First-principles data

According to PBEsol on HSE06 geometries, O on N's site next to O on N's site in wurtzite AlN (space group P63mc) (charge -1, spin 1/2, about C1 symmetry, nucleus: Al with 1 O at 1.91 Å and 3 N at 1.93 to 1.98 Å, with the most spin) (remark: this charge is never the stable one; the isotropic part lacks core polarization) has a ²⁷Al Fermi contact coupling A_iso of 194 MHz and a b(²⁷Al) = (A∥ − A_iso)/2 of 11.8 MHz.